Crystal & Symmetry & System & Method & Result \\
\hline
Ga6HfTi & #123 & - & PET-OMat-S (machine-learned potential) & lowest zone-center optical phonon frequency (negative if imaginary) 73.60 cm-1 \\
Ba$_2$InO$_3$F & P4/nmm & -2% biaxial strain in the (001) plane & DFT (PBEsol) & lowest zone-center optical phonon frequency (negative if imaginary) 41.15 cm-1; direction-averaged optical dielectric constant 3.937; isotropically averaged refractive index n(λ → ∞) 1.984; linear birefringence (e-ray index minus o-ray index) -0.047 \\
SiGe & P63mc & -0.5% biaxial strain in the (10-10) plane & DFT-LDA & lowest zone-center optical phonon frequency (negative if imaginary) 63.85 cm-1 \\
RbTlInNbTe4 & I222 & on the lattice of CsTlInNbTe4 & r2SCAN meta-GGA & lowest zone-center optical phonon frequency (negative if imaginary) 19.90 cm-1; direction-averaged optical dielectric constant 7.760; isotropically averaged refractive index n(λ → ∞) 2.786 \\
Au$_2$CuIn & I4/mmm & - & r2SCAN meta-GGA & lowest zone-center optical phonon frequency (negative if imaginary) 64.86 cm-1 \\
Nb$_2$WMo & C2/m & - & HSE06 hybrid DFT & lowest zone-center optical phonon frequency (negative if imaginary) 153.6 cm-1 \\
Sr$_2$Mg$_2$Ag$_2$Si$_3$Ge & C2 & - & DFT (PBEsol) & lowest zone-center optical phonon frequency (negative if imaginary) 83.14 cm-1 \\
ScCu$_5$ & F$\bar{4}$3m & - & SevenNet-0 (machine-learned potential) & lowest zone-center optical phonon frequency (negative if imaginary) 67.60 cm-1 \\
In$_3$Al$_3$PN$_5$ & P3m1 & - & MACE-MPA-0 (machine-learned potential) & lowest zone-center optical phonon frequency (negative if imaginary) 45.97 cm-1 \\
NiAl & P63/mmc & - & r2SCAN meta-GGA & lowest zone-center optical phonon frequency (negative if imaginary) 217.7 cm-1 \\
Ta7Pt & I4/mmm & -1.5% uniaxial strain along [100], other dimensions held & HSE06 hybrid DFT & lowest zone-center optical phonon frequency (negative if imaginary) 100.3 cm-1 \\
MgAs$_2$O$_6$ & P$\bar{3}$1m & - & DFT (PBEsol) & lowest zone-center optical phonon frequency (negative if imaginary) 189.2 cm-1 \\